Simulation summary

alpha-quartz SiO2, B on the Si site complexed with Mg on the Si site, charge 0, C1 symmetry, local vibrational mode: the highest of 4 / r²SCAN (remark: its lab check passed, but had no case like this) / isotopic shift Δν in the harmonic approximation (¹⁰B relative to ¹¹B at the B atom of the defect) 39.3 cm^-1
pair of neutral Tc and Lu atoms in vacuum, most stable electronic state found, E = 0 for the dissociated atoms / scalar-relativistic ωB97M-V (remark: not checked against measurements) / interaction energy at a separation of 1.4 Å 25.54 eV / interaction energy at a separation of 1.5 Å 14.28 eV / interaction energy at a separation of 1.6 Å 7.601 eV / interaction energy at a separation of 1.8 Å 1.251 eV / interaction energy at a separation of 2 Å -1.261 eV
gas-phase dissociative electron attachment e⁻ + InHMeCl → InMeCl⁻ + H / CCSD(T)//ωB97X-D3(BJ) (remark: not checked against measurements) / 0 K thermochemical threshold energy 0.74 eV
Mo(110) whose terrace holds 3.6 I atoms per nm², etch step *MoI3 + *I → MoI4(g) (the Mo is an adatom, and takes I from the terrace), periodic surface cell, 1.12 nm² in area / r2SCAN+rVV10 (remark: not checked against measurements) / surface reaction energy before product desorption -0.05 eV
NiLuC2 [Amm2] / HSE (remark: not checked against measurements; the lattice has imaginary phonons at 295 K in one or more functionals) / spin-summed Fermi surface area 14.1 Å⁻² / mean Fermi velocity v_F 6.68 ×10⁵ m/s / density of states at the Fermi level 0.152 states/(eV atom)
zincblende Si0.5Ge0.5 [F-43m], F in an interstitial position complexed with O in an interstitial position, an ordered alloy, charge -1, Cs symmetry, local vibrational mode: the 3rd highest of 7 found about its light atoms, mainly a stretch of Si-F / r²SCAN (remark: the defect has a further local mode, which wasn't calculated) / KE(defect F)/KE(mode) 0.49 / squared amplitude of the normalized mass-weighted eigenvector on a Si atom 1.63 Å from the defect O 0.29 / KE(defect O)/KE(mode) 0.04 / vibration angle of the defect's F atom from a ⟨111⟩ direction 3 deg
(2×1) reconstruction of clean Si(001), band of the Ge-B stretch of BH2 bonded to two Ge (mixed with the skeletal bend at Ge bonded to B, Ge and two Si; the lower in wavenumber of 2 such; one mode per cell) at the reacting site after the step BH3(g) → BH2* + H* (at the two atoms of one dimer (bare Ge and bare Ge)), computational cell 2.4 nm² in area / GGA-PBEsol (remark: not checked against measurements; the product may have lower forms; rough, from few k-points) / integrated IR absorption intensity per cell, summed over both in-plane polarisations 17 km/mol
bare (0001)-oriented Ru, band of the antisymmetric deformation of CH3 bonded to Si (mixed with the antisymmetric deformation of CH3 bonded to Ru and Si; 2 modes per cell) at the reacting site before the step Cl* + SiMe3* → SiMe3Cl (earlier: SiMe3Cl dissociates at its bond to Cl), computational cell 1.0 nm² in area / rev-vdW-DF2 (remark: such values missed their lab check in r2SCAN+rVV10) / harmonic band position averaged over modes with intensities as weights 1395 cm^-1
amorphous indium-gallium oxide (1:1 In:Ga), O atom (bonded to 2 In and 1 Ga; 2.63 Å from the defect) at an O vacancy (charge 0; the missing O was bonded to 1 In and 2 Ga; nearest metals Ga at 1.6 Å, In at 2.2 Å, Ga at 3.1 Å, Ga at 3.7 Å and In at 3.8 Å) / r²SCAN (remark: not checked against measurements; a learned potential made the glass; with the core hole its sign may differ) / initial-state O 1s core-level binding energy shift relative to the O average in the defect-free film 0.09 eV / initial-state O 1s core-level shift (CLS) from the same atom's binding energy in the pristine structure 0.08 eV
α-phase Al2O3(0001) surface after hydroxylation, with an areal density of bridging OH of 15.3 nm⁻², reaction (O)2AlMe* + H2O → (O)2Al(OH)* + CH4 (co-reactant's ligand exchange; following O-H* + AlMe3 → O-AlMe2* + CH4 and then O-H* + O-AlMe2* → (O)2AlMe* + CH4; the grafted Al is bonded to one Al, two O and one OH of the surface), slab model with a 1.37 nm² lateral cell / transition-state theory on rev-vdW-DF2//r2SCAN+rVV10 (remark: r2SCAN+rVV10 missed its lab check on barriers; a higher saddle may lie on the way) / log rate (base 10, s⁻¹ per free site) with the gas at 1 Torr as the initial state, at 100 °C -6.4 / log rate (base 10, s⁻¹ per free site) with the gas at 1 Torr as the initial state, at 200 °C -4.7 / log rate (base 10, s⁻¹ per free site) with the gas at 1 Torr as the initial state, at 300 °C -3.6 / log rate (base 10, s⁻¹ per free site) with the gas at 1 Torr as the initial state, at 400 °C -2.7 / log10 of the rate coefficient in s⁻¹ for crossing the barrier out of the adsorbed state at 100 °C -4.0 / log10 of the rate coefficient in s⁻¹ for crossing the barrier out of the adsorbed state at 200 °C -0.7
Ge–Ge oxidation in GeF3–GeH3 (Ge cluster model) by HO2⁻(aq), stepwise oxidation mechanism, 3 additional explicit waters, etchant concentration 1 mol/L / ωB97M-V/SMD//B3LYP-D4 (remark: this method missed its lab check; the change with temperature is unreliable; probably too high, as this functional overestimates saddles with a long O-O bond; ωB97M-V's barriers for Ge and SiGe are far above those from measured etch rates) / ΔG‡ at 80 °C (maximum rise in G from the reactants or any prior minimum) 91.5 kJ mol⁻¹ / base-10 logarithm of the per-bond Eyring rate in s⁻¹ at 80 °C and an etchant concentration of 1 mol L⁻¹ -0.7
180° DW on (11-20) in wurtzite-type ZnO, armchair-type inversion domain boundary, (0001) biaxial strain +3% / r2SCAN+rVV10 (remark: this method missed its lab check) / lattice expansion perpendicular to the wall plane 6 pm